{"formula": "NiAl2Cl8", "sg": "#12", "xc": "r2SCAN+rVV10", "mass per unit volume [g/cm^3]": 2.43, "energy relative to the most stable decomposition products [meV/atom]": 42, "cohesive energy [eV atom⁻¹]": 3.70}
{"formula": "K2NiAlF6", "sg": "I4/mmm", "xc": "r2SCAN+U", "mass per unit volume [g/cm^3]": 3.43, "energy relative to the most stable decomposition products [meV/atom]": 151}
{"formula": "Mg3Tc2H15", "sg": "R3", "xc": "DFT (r2SCAN)", "mass per unit volume [g/cm^3]": 2.52, "energy relative to the most stable decomposition products [meV/atom]": 92, "cohesive energy [eV atom⁻¹]": 2.76}
{"formula": "LiOsMoO6", "sg": "#102", "xc": "DFT (r2SCAN)", "mass per unit volume [g/cm^3]": 6.62, "energy relative to the most stable decomposition products [meV/atom]": 47, "cohesive energy [eV atom⁻¹]": 5.34}